Relaxed structures from a DFT study of Ga on Al's site next to a vacancy of O in Al2O3 (C2/m)

They can include metastable forms and reference structures, such as a clean host or a free molecule. Learned potentials proposed many of the starting structures, and made any amorphous part.

A periodic cell (Al75GaO113, charge -2), relaxed in DD-r2SCAN (33.2% exact exchange):
189
Lattice="1.3586 11.5454 -5.41 -10.3475 5.7727 -5.41 3.1359 7.2159 10.82" pbc="T T T"
Al -8.335 17.336 -9.235
O -7.948 11.543 -7.523
O -7.969 14.427 -7.524
O -7.965 17.311 -7.525
Al -5.128 12.984 -6.985
Al -5.155 15.879 -6.999
O -4.216 11.536 -6.687
O -4.222 14.442 -6.699
Al -8.258 10.101 -6.389
Al -8.256 12.984 -6.403
Al -2.394 14.431 -6.396
Al -8.255 15.872 -6.402
O -6.425 10.126 -5.772
O -6.434 12.996 -5.771
O -6.442 15.874 -5.768
O -6.433 18.753 -5.775
O -0.631 11.605 -5.724
O -8.409 11.552 -5.051
O -8.408 8.712 -5.043
O -2.566 10.103 -5.04
O -2.58 13.016 -5.037
O -8.413 14.429 -5.045
O -2.555 15.88 -5.041
O -8.365 6.014 -4.916
Al -0.741 10.094 -4.452
Al -6.615 5.776 -4.413
Al -6.583 8.662 -4.421
Al -6.59 11.548 -4.43
Al -0.753 12.979 -4.427
Al -6.602 14.439 -4.421
Al -6.597 17.325 -4.413
Al -6.588 20.196 -4.432
O 1.113 10.095 -4.166
O -4.757 8.684 -4.083
O -4.77 11.559 -4.081
O 1.056 13.004 -4.078
O -4.78 14.446 -4.088
O -4.77 17.321 -4.093
Al -3.866 7.219 -3.802
Al -3.829 10.118 -3.805
Al -3.847 13.005 -3.806
Al -3.838 15.882 -3.805
O -6.923 21.603 -3.356
O -6.933 4.327 -3.265
O -6.843 7.254 -3.257
O -1.058 8.66 -3.286
O -6.896 10.12 -3.294
O -1.056 11.529 -3.285
O -6.906 12.994 -3.298
O -1.068 14.433 -3.297
O -6.915 15.882 -3.292
O -6.907 18.763 -3.292
O -3.452 4.332 -2.112
O -3.453 7.219 -2.108
O -3.436 10.116 -2.113
O -3.444 12.998 -2.119
O -3.455 15.878 -2.11
O -3.46 18.724 -2.097
Al -0.661 5.732 -1.606
Al -6.486 7.23 -1.576
Al -0.651 8.641 -1.605
Al -6.498 10.115 -1.604
Al -0.653 11.536 -1.601
Al -6.507 13.006 -1.604
Al -0.652 14.429 -1.61
Al -6.518 15.911 -1.595
Al -0.653 17.314 -1.601
Al -6.505 18.855 -1.591
Al -6.571 21.872 -1.617
O 0.255 4.281 -1.312
O -5.579 5.772 -1.289
O 0.262 7.187 -1.313
O -5.563 8.68 -1.3
O 0.271 10.09 -1.313
O -5.575 11.563 -1.303
O 0.271 12.984 -1.319
O -5.584 14.457 -1.328
O 0.283 15.87 -1.33
O -5.603 17.364 -1.309
O -5.599 20.328 -1.331
Al -3.756 5.772 -0.983
Al -3.743 8.668 -0.986
Al -3.746 11.554 -0.985
Al 2.097 12.986 -0.995
Al -3.755 14.437 -0.984
Al -3.77 17.315 -0.966
Al -3.751 20.206 -0.972
O -1.941 2.885 -0.367
O -1.941 5.766 -0.365
O -1.934 8.651 -0.376
O -7.784 10.105 -0.387
O -1.932 11.547 -0.368
O -7.792 12.99 -0.388
O -1.933 14.434 -0.381
O -1.928 17.293 -0.362
O -3.899 10.102 0.345
O -3.904 12.994 0.34
O 1.937 14.415 0.34
O -3.909 7.213 0.373
O 1.939 11.543 0.365
O -3.914 15.866 0.368
O -3.915 18.704 0.375
O -3.869 21.401 0.494
Al -2.096 4.318 0.981
Al -2.088 7.202 0.978
Al -2.093 10.098 0.99
Al -7.95 11.545 1.011
Al -2.087 12.992 0.986
Al -2.072 15.881 0.976
Al -2.08 18.759 0.994
O -0.276 4.325 1.315
O -0.262 7.201 1.297
O -6.126 8.643 1.282
O -0.266 10.1 1.297
O -0.26 12.984 1.296
O -6.129 14.441 1.274
O -0.242 15.874 1.292
O -6.135 17.309 1.316
O -0.246 18.742 1.311
O -6.16 20.177 1.333
O -6.095 11.543 1.372
Al 0.66 2.879 1.591
Al 0.661 5.763 1.595
Al -5.19 7.218 1.62
Al 0.647 8.652 1.596
Al -5.168 10.067 1.6
Al 0.656 11.542 1.602
Al -5.169 13.02 1.598
Al 0.669 14.426 1.596
Al -5.196 15.87 1.613
Al 0.685 17.31 1.605
Al -5.2 18.753 1.597
Al -5.2 21.615 1.585
O -2.407 5.763 2.112
O -2.351 8.632 2.087
O -2.395 11.545 2.101
O -2.345 14.451 2.084
O -2.385 17.309 2.119
O -2.344 20.167 2.153
O -4.556 9.866 3.19
O -4.552 13.22 3.186
O 1.058 2.882 3.286
O 1.055 5.771 3.285
O 1.045 8.66 3.286
O 1.036 11.538 3.295
O 1.031 14.414 3.295
O -4.818 15.906 3.306
O 1.012 17.306 3.308
O 1.032 20.204 3.299
Al -2.046 8.655 3.8
Al -2.08 11.539 3.823
Al -2.047 14.421 3.798
Al -2.003 17.311 3.816
O -1.084 7.214 4.079
O -1.113 10.1 4.081
O -1.115 12.975 4.088
O -6.953 14.303 4.075
O -1.093 15.858 4.1
Ga -5.294 11.541 4.262
Al 0.752 4.328 4.417
Al 0.738 7.215 4.418
Al 0.71 10.099 4.42
Al 0.712 12.98 4.426
Al -5.107 14.424 4.434
Al 0.727 15.856 4.434
Al 0.743 18.759 4.434
O 2.541 10.108 5.04
O 2.541 12.983 5.046
O -3.263 8.589 5.078
O -3.272 11.54 5.121
O -3.266 14.493 5.079
O 2.496 15.805 5.096
O 0.586 5.769 5.754
O 0.565 8.669 5.751
O 0.563 11.538 5.771
O 0.541 14.401 5.781
Al 2.395 8.667 6.382
Al -3.474 10.095 6.408
Al 2.388 11.541 6.394
Al 2.374 14.425 6.392
O -1.632 10.095 6.741
O -1.645 12.987 6.75
Al -0.702 8.653 7.008
Al -0.717 11.544 7.01
O 2.068 7.258 7.464
O 2.08 10.097 7.523
O 2.061 12.974 7.527
Al 2.427 6.984 9.201
Al 2.493 10.005 9.219

A periodic cell (Al75GaO113), relaxed in r2SCAN:
189
Lattice="1.3651 11.64 -5.4524 -10.4439 5.82 -5.4524 3.1743 7.275 10.9047" pbc="T T T"
Al -8.4 14.547 -9.287
Al -8.406 17.462 -9.289
O -8.021 11.642 -7.582
O -8.012 14.549 -7.58
O -8.011 17.461 -7.581
Al -5.207 13.017 -7.063
Al -5.199 15.971 -7.062
O -4.239 11.587 -6.767
O -4.273 14.503 -6.78
Al -8.309 10.185 -6.452
Al -2.433 14.536 -6.45
Al -8.327 13.088 -6.445
Al -8.325 16.002 -6.448
O -6.53 10.18 -5.767
O -0.595 11.621 -5.817
O -6.499 13.083 -5.814
O -6.495 16 -5.816
O -6.498 18.916 -5.814
O -8.505 8.714 -5.08
O -2.571 10.148 -5.093
O -8.499 11.646 -5.083
O -2.58 13.084 -5.083
O -8.488 14.55 -5.086
O -2.587 15.999 -5.089
Al -6.651 5.821 -4.455
Al -6.675 8.739 -4.455
Al -6.656 11.622 -4.464
Al -0.754 13.096 -4.454
Al -6.656 14.54 -4.458
Al -6.657 17.457 -4.455
Al -6.657 20.369 -4.455
Al -0.726 10.192 -4.437
O -4.805 8.727 -4.182
O 1.104 10.184 -4.122
O -4.81 11.636 -4.123
O 1.084 13.088 -4.123
O -4.816 14.549 -4.13
O -4.818 17.463 -4.129
Al -3.879 7.275 -3.844
Al -3.878 10.182 -3.847
Al -3.88 13.093 -3.841
Al -3.881 16.005 -3.844
O -6.963 4.359 -3.319
O -6.961 7.274 -3.316
O -1.05 8.728 -3.322
O -6.977 10.179 -3.299
O -1.069 11.636 -3.317
O -6.97 13.087 -3.321
O -1.068 14.55 -3.32
O -6.974 16.003 -3.321
O -6.98 18.919 -3.315
O -6.969 21.824 -3.311
O -3.479 4.354 -2.131
O -3.479 7.273 -2.138
O -3.479 10.177 -2.139
O -3.477 13.092 -2.133
O -3.48 16.002 -2.14
O -3.468 18.915 -2.14
Al -0.658 5.817 -1.609
Al -6.567 7.26 -1.608
Al -0.661 8.73 -1.608
Al -6.567 10.177 -1.601
Al -0.664 11.642 -1.608
Al -6.572 13.088 -1.615
Al -0.666 14.555 -1.614
Al -6.569 16.002 -1.614
Al -0.662 17.469 -1.619
Al -6.565 18.913 -1.61
Al -6.518 21.824 -1.618
O 0.277 4.363 -1.324
O -5.633 5.8 -1.322
O 0.272 7.276 -1.323
O -5.629 8.719 -1.322
O 0.275 10.187 -1.324
O -5.632 11.635 -1.316
O 0.272 13.098 -1.323
O -5.637 14.545 -1.326
O 0.272 16.01 -1.322
O -5.632 17.458 -1.328
O -5.614 20.36 -1.325
Al -3.792 5.813 -0.999
Al -3.789 8.726 -0.996
Al -3.791 11.638 -0.999
Al 2.114 13.095 -0.995
Al -3.795 14.549 -1.001
Al -3.787 17.46 -1.006
Al -3.774 20.365 -0.996
O -1.96 2.904 -0.365
O -1.96 5.817 -0.371
O -1.958 8.73 -0.367
O -7.865 10.184 -0.358
O -1.96 11.639 -0.366
O -7.865 13.095 -0.365
O -1.961 14.549 -0.373
O -1.959 17.458 -0.386
O -3.959 15.998 0.35
O -3.948 7.274 0.362
O -3.947 10.185 0.365
O 1.957 11.641 0.366
O -3.951 13.094 0.365
O 1.953 14.553 0.372
O -3.945 18.916 0.353
O -3.941 21.825 0.365
Al -2.12 4.365 0.994
Al -2.117 7.278 0.996
Al -2.116 10.19 1
Al -8.022 11.64 0.997
Al -2.119 13.1 0.995
Al -2.131 16.012 0.979
Al -2.116 18.905 1.007
O -0.282 4.366 1.327
O -0.278 7.278 1.326
O -6.18 8.733 1.324
O -0.274 10.187 1.323
O -6.182 11.64 1.328
O -0.275 13.097 1.322
O -6.184 14.551 1.324
O -0.286 16.007 1.326
O -6.177 17.463 1.32
O -0.269 18.913 1.324
O -6.163 20.365 1.326
Al 0.652 2.909 1.615
Al 0.659 5.82 1.613
Al -5.241 7.276 1.609
Al 0.664 8.731 1.611
Al -5.238 10.187 1.612
Al 0.662 11.642 1.61
Al -5.242 13.097 1.613
Al 0.65 14.555 1.605
Al -5.239 16.006 1.612
Al 0.656 17.456 1.607
Al -5.222 18.909 1.614
O -2.432 5.822 2.127
O -2.43 8.736 2.133
O -2.427 11.649 2.134
O -2.427 14.555 2.12
O -2.448 17.454 2.091
O -2.431 20.359 2.132
O 1.058 2.91 3.323
O 1.059 5.824 3.323
O 1.062 8.74 3.32
O -4.839 10.186 3.32
O 1.051 11.663 3.322
O -4.838 13.098 3.32
O 1.008 14.592 3.33
O -4.846 15.999 3.32
O 1.046 17.425 3.326
O 1.077 20.356 3.32
Al -2.025 8.75 3.841
Al -2.026 11.685 3.842
Al -2.043 14.652 3.836
Ga -1.88 17.17 3.872
O -1.091 7.287 4.127
O -1.094 10.215 4.127
O -6.981 11.649 4.131
O -1.108 13.164 4.131
O -7.001 14.548 4.13
Al 0.748 4.368 4.455
Al 0.748 7.281 4.454
Al 0.746 10.196 4.454
Al -5.14 11.645 4.459
Al 0.73 13.108 4.461
Al -5.158 14.551 4.46
Al 0.885 16.012 4.491
Al 0.743 18.91 4.457
O -3.316 8.734 5.087
O 2.578 10.196 5.084
O -3.316 11.647 5.089
O 2.575 13.115 5.081
O -3.33 14.548 5.098
O 2.636 16 5.091
O 0.59 5.818 5.822
O 0.592 8.736 5.817
O 0.588 11.657 5.817
O -5.31 13.093 5.821
O 0.591 14.585 5.806
Al 2.421 8.731 6.45
Al 2.425 11.64 6.448
Al -3.477 10.177 6.455
Al 2.451 14.541 6.464
O -1.635 10.18 6.777
O -1.632 13.093 6.776
Al -0.699 8.726 7.067
Al -0.703 11.635 7.068
O 2.101 7.272 7.588
O 2.106 10.188 7.584
O 2.107 13.097 7.584
Al 2.511 7.275 9.294
Al 2.511 10.186 9.293

A periodic cell (Al75GaO113, charge -1, net moment 1 μB), relaxed in r2SCAN:
189
Lattice="1.3651 11.64 -5.4524 -10.4439 5.82 -5.4524 3.1743 7.275 10.9047" pbc="T T T"
Al -8.409 14.55 -9.29
Al -8.413 17.46 -9.294
O -8.03 11.646 -7.575
O -8.02 14.552 -7.58
O -8.017 17.461 -7.584
Al -5.213 13.014 -7.068
Al -5.198 15.971 -7.07
O -4.264 11.576 -6.778
O -4.277 14.502 -6.782
Al -2.435 14.525 -6.452
Al -8.322 10.19 -6.433
Al -8.332 13.093 -6.437
Al -8.327 16.005 -6.448
O -0.598 11.63 -5.815
O -6.506 13.097 -5.813
O -6.494 16.002 -5.822
O -6.495 18.914 -5.822
O -6.592 10.231 -5.706
O -8.511 8.705 -5.071
O -2.576 10.18 -5.074
O -8.528 11.678 -5.068
O -2.587 13.089 -5.082
O -8.491 14.559 -5.082
O -2.585 15.997 -5.092
Al -6.642 5.834 -4.468
Al -6.676 8.744 -4.457
Al -0.752 10.179 -4.452
Al -0.758 13.086 -4.457
Al -6.655 14.539 -4.462
Al -6.65 17.453 -4.461
Al -6.656 20.369 -4.453
Al -6.677 11.627 -4.443
O -4.807 8.726 -4.168
O 1.093 10.184 -4.124
O -4.826 11.643 -4.11
O 1.079 13.088 -4.12
O -4.816 14.547 -4.131
O -4.81 17.457 -4.14
Al -3.869 7.27 -3.857
Al -3.886 10.187 -3.854
Al -3.882 13.091 -3.839
Al -3.878 16 -3.848
O -6.965 4.367 -3.323
O -6.965 7.276 -3.312
O -1.052 8.725 -3.312
O -6.992 10.179 -3.273
O -1.067 11.636 -3.314
O -6.976 13.096 -3.312
O -1.069 14.548 -3.32
O -6.965 16 -3.323
O -6.952 18.906 -3.328
O -6.964 21.827 -3.321
O -3.477 18.921 -2.152
O -3.479 4.347 -2.132
O -3.481 7.271 -2.141
O -3.484 10.18 -2.139
O -3.474 13.094 -2.131
O -3.478 15.999 -2.145
Al -0.65 5.816 -1.598
Al -6.562 7.26 -1.613
Al -0.662 8.734 -1.606
Al -6.561 10.178 -1.588
Al -0.664 11.644 -1.608
Al -6.568 13.089 -1.609
Al -0.665 14.556 -1.612
Al -6.564 16 -1.614
Al -0.658 17.473 -1.627
Al -6.569 18.91 -1.615
Al -6.572 21.823 -1.612
O 0.275 4.36 -1.3
O -5.631 5.798 -1.324
O 0.269 7.282 -1.312
O -5.625 8.718 -1.316
O 0.274 10.19 -1.317
O -5.627 11.638 -1.309
O 0.273 13.099 -1.323
O -5.63 14.543 -1.327
O 0.273 16.013 -1.322
O -5.626 17.455 -1.337
O -5.635 20.369 -1.334
Al -3.789 5.81 -1.007
Al -3.787 8.727 -1.004
Al -3.784 11.641 -0.995
Al 2.115 13.096 -0.996
Al -3.787 14.551 -0.996
Al -3.783 17.462 -1.013
Al -3.795 20.37 -1.004
O -1.959 2.901 -0.367
O -1.961 5.817 -0.37
O -1.961 8.732 -0.367
O -7.865 10.186 -0.357
O -1.957 11.638 -0.365
O -7.863 13.093 -0.363
O -1.955 14.551 -0.372
O -1.96 17.464 -0.417
O -3.954 15.99 0.345
O -3.959 18.937 0.327
O -3.948 7.274 0.359
O -3.947 10.188 0.366
O 1.961 11.639 0.366
O -3.942 13.098 0.371
O 1.959 14.55 0.366
O -3.948 21.831 0.363
Al -2.122 4.359 0.991
Al -2.124 7.282 0.995
Al -2.117 10.199 1.002
Al -8.021 11.641 1.001
Al -2.108 13.115 1.02
Al -2.126 16.015 0.996
Al -2.114 18.931 0.972
O -0.287 4.364 1.335
O -0.291 7.286 1.333
O -6.178 8.735 1.316
O -0.274 10.188 1.326
O -6.178 11.643 1.324
O -0.261 13.09 1.319
O -6.171 14.55 1.323
O -0.271 16 1.338
O -6.157 17.457 1.322
O -0.268 18.916 1.309
O -6.162 20.364 1.329
Al 0.65 2.906 1.618
Al 0.641 5.826 1.623
Al -5.245 7.276 1.6
Al 0.662 8.732 1.616
Al -5.24 10.188 1.613
Al 0.671 11.639 1.618
Al -5.235 13.096 1.616
Al 0.672 14.544 1.623
Al -5.223 16.003 1.618
Al 0.656 17.459 1.618
Al -5.213 18.909 1.614
O -2.483 17.505 2.012
O -2.431 5.822 2.121
O -2.436 8.741 2.131
O -2.425 11.651 2.136
O -2.385 14.558 2.14
O -2.436 20.373 2.123
O 1.053 2.911 3.325
O 1.05 5.826 3.328
O 1.061 8.735 3.324
O -4.844 10.187 3.319
O 1.075 11.634 3.324
O -4.844 13.091 3.322
O 1.178 14.504 3.303
O -4.868 16.007 3.331
O 1.076 17.43 3.32
O 1.066 20.348 3.323
Al -2.026 8.761 3.837
Al -2.019 11.71 3.845
Ga -2.005 17.174 3.833
Al -1.912 14.766 3.878
O -1.093 7.295 4.12
O -1.094 10.222 4.126
O -6.999 11.636 4.131
O -1.073 13.157 4.129
O -6.993 14.539 4.137
Al 0.748 4.367 4.46
Al 0.745 7.281 4.462
Al 0.748 10.19 4.462
Al -5.152 11.644 4.46
Al 0.757 13.093 4.463
Al -5.129 14.551 4.46
Al 0.778 15.95 4.451
Al 0.723 18.879 4.456
O -3.321 8.741 5.078
O 2.59 10.177 5.089
O -3.318 11.646 5.087
O 2.604 13.069 5.101
O -3.305 14.543 5.109
O 2.593 15.996 5.099
O 0.589 5.822 5.823
O 0.594 8.732 5.821
O 0.602 11.627 5.824
O -5.312 13.09 5.82
O 0.647 14.494 5.862
Al -3.479 10.191 6.449
Al 2.432 8.731 6.452
Al 2.444 11.635 6.452
Al 2.447 14.532 6.471
O -1.635 10.179 6.776
O -1.631 13.086 6.783
Al -0.7 8.725 7.069
Al -0.696 11.632 7.063
O 2.111 7.276 7.587
O 2.123 10.181 7.59
O 2.137 13.076 7.602
Al 2.507 7.272 9.299
Al 2.523 10.178 9.3

A periodic cell (Al75GaO113, charge -2), relaxed in r2SCAN:
189
Lattice="1.3651 11.64 -5.4524 -10.4439 5.82 -5.4524 3.1743 7.275 10.9047" pbc="T T T"
Al -8.417 17.478 -9.306
O -8.027 11.639 -7.583
O -8.048 14.546 -7.582
O -8.044 17.453 -7.583
Al -5.206 16.008 -7.053
Al -5.179 13.09 -7.042
O -4.265 14.56 -6.751
O -4.259 11.631 -6.741
Al -8.335 13.091 -6.454
Al -8.334 16.002 -6.453
Al -8.338 10.185 -6.441
Al -2.421 14.549 -6.448
O -6.488 10.208 -5.818
O -0.64 11.693 -5.77
O -6.497 13.102 -5.817
O -6.505 16.004 -5.812
O -6.497 18.906 -5.822
O -8.487 8.783 -5.082
O -2.592 10.186 -5.079
O -8.487 11.647 -5.09
O -2.605 13.12 -5.076
O -8.492 14.547 -5.084
O -2.582 16.009 -5.079
O -8.446 6.061 -4.957
Al -6.645 8.731 -4.455
Al -0.751 10.177 -4.481
Al -6.652 11.642 -4.464
Al -0.762 13.085 -4.459
Al -6.664 14.557 -4.454
Al -6.651 20.362 -4.465
Al -6.677 5.817 -4.45
Al -6.659 17.467 -4.446
O 1.121 10.178 -4.2
O -4.803 8.754 -4.117
O -4.816 11.653 -4.115
O 1.061 13.11 -4.11
O -4.826 14.564 -4.121
O -4.817 17.463 -4.126
Al -3.902 7.278 -3.832
Al -3.87 10.201 -3.836
Al -3.886 13.111 -3.837
Al -3.877 16.013 -3.835
O -6.984 21.785 -3.379
O -7 4.363 -3.288
O -6.909 7.311 -3.285
O -1.069 8.732 -3.31
O -6.959 10.201 -3.32
O -1.066 11.624 -3.309
O -6.969 13.099 -3.324
O -1.08 14.55 -3.321
O -6.978 16.012 -3.316
O -6.97 18.918 -3.317
O -3.483 4.367 -2.129
O -3.484 7.279 -2.124
O -3.468 10.198 -2.132
O -3.476 13.103 -2.137
O -3.488 16.007 -2.127
O -3.495 18.875 -2.113
Al -0.668 5.781 -1.618
Al -6.544 7.288 -1.59
Al -0.658 8.713 -1.616
Al -6.556 10.197 -1.617
Al -0.658 11.631 -1.612
Al -6.565 13.111 -1.617
Al -0.658 14.547 -1.621
Al -6.576 16.04 -1.607
Al -0.659 17.456 -1.613
Al -6.562 19.006 -1.603
Al -6.623 22.048 -1.628
O 0.255 4.319 -1.321
O -5.628 5.819 -1.298
O 0.263 7.247 -1.322
O -5.613 8.75 -1.312
O 0.273 10.173 -1.322
O -5.626 11.656 -1.313
O 0.273 13.091 -1.328
O -5.634 14.573 -1.339
O 0.284 16 -1.339
O -5.654 17.504 -1.319
O -5.65 20.492 -1.34
Al -3.79 5.82 -0.992
Al -3.777 8.74 -0.996
Al -3.779 11.648 -0.996
Al 2.114 13.093 -1.004
Al -3.789 14.555 -0.994
Al -3.805 17.456 -0.974
Al -3.785 20.372 -0.982
O -1.959 2.908 -0.37
O -1.959 5.813 -0.367
O -1.952 8.723 -0.378
O -7.854 10.188 -0.391
O -1.949 11.642 -0.37
O -7.861 13.095 -0.392
O -1.951 14.552 -0.383
O -1.946 17.435 -0.365
O -3.933 10.186 0.347
O -3.937 13.099 0.341
O 1.956 14.535 0.344
O -3.943 7.273 0.377
O 1.957 11.638 0.369
O -3.948 15.995 0.372
O -3.948 18.857 0.378
O -3.904 21.578 0.497
Al -2.114 4.354 0.991
Al -2.105 7.262 0.988
Al -2.111 10.182 1.001
Al -8.019 11.64 1.015
Al -2.105 13.098 0.998
Al -2.09 16.011 0.986
Al -2.098 18.914 1.003
O -0.277 4.361 1.325
O -0.264 7.261 1.307
O -6.182 8.713 1.287
O -0.267 10.184 1.308
O -0.261 13.091 1.307
O -6.185 14.56 1.279
O -0.244 16.004 1.303
O -6.188 17.451 1.326
O -0.247 18.895 1.322
O -6.212 20.343 1.342
O -6.148 11.637 1.38
Al 0.666 2.903 1.603
Al 0.667 5.81 1.607
Al -5.237 7.278 1.633
Al 0.653 8.723 1.609
Al -5.214 10.149 1.608
Al 0.662 11.637 1.615
Al -5.216 13.128 1.606
Al 0.674 14.545 1.609
Al -5.243 15.998 1.625
Al 0.691 17.452 1.617
Al -5.246 18.907 1.61
Al -5.244 21.791 1.599
O -2.425 5.811 2.13
O -2.368 8.704 2.105
O -2.414 11.64 2.121
O -2.363 14.57 2.103
O -2.404 17.451 2.136
O -2.364 20.334 2.169
O -4.6 9.936 3.207
O -4.6 13.336 3.204
O 1.069 2.906 3.311
O 1.066 5.818 3.309
O 1.058 8.73 3.311
O 1.05 11.634 3.32
O 1.046 14.535 3.32
O -4.86 16.038 3.332
O 1.031 17.449 3.333
O 1.048 20.368 3.325
Al -2.056 8.726 3.831
Al -2.056 14.541 3.83
Al -2.016 17.453 3.845
Al -2.091 11.635 3.857
O -1.089 7.272 4.112
O -1.115 10.182 4.113
O -1.116 13.084 4.119
O -7.012 14.423 4.108
O -1.096 15.99 4.132
Ga -5.368 11.635 4.29
Al 0.762 4.363 4.449
Al 0.749 7.273 4.45
Al 0.721 10.182 4.453
Al 0.724 13.087 4.459
Al -5.148 14.541 4.465
Al 0.739 15.987 4.467
Al 0.755 18.912 4.467
O -3.288 8.661 5.116
O 2.567 10.191 5.079
O 2.569 13.091 5.086
O -3.291 14.61 5.115
O 2.527 15.942 5.134
O -3.273 11.635 5.176
O 0.597 5.816 5.799
O 0.577 8.738 5.797
O 0.575 11.633 5.816
O 0.555 14.523 5.827
Al 2.422 8.738 6.434
Al 2.415 11.636 6.447
Al 2.404 14.544 6.443
Al -3.498 10.183 6.456
O -1.638 10.176 6.798
O -1.651 13.096 6.806
Al -0.702 8.723 7.065
Al -0.719 11.639 7.065
O 2.094 7.312 7.525
O 2.106 10.179 7.583
O 2.087 13.081 7.586
Al 2.461 7.046 9.273
Al 2.525 10.09 9.291
